PBEsol on HSE06 geometries gives B on Si's site next to vanadium (V, which isn't a vacancy) on Si's site in 4H-SiC [P63mc] (4H polytype, charge -1, spin 1/2, on the hexagonal site of Si and the quasi-cubic site of Si, about C1 symmetry, nucleus: V with 4 C at 1.95 to 2.02 Å, part of the defect and with the most spin) (remark: transition-metal guests' couplings missed their lab check; the orbital term is left out, and may be large) an A_iso(⁵¹V) of -57.2 MHz and a b(⁵¹V) (A_∥ = a + 2b) of -68.5 MHz.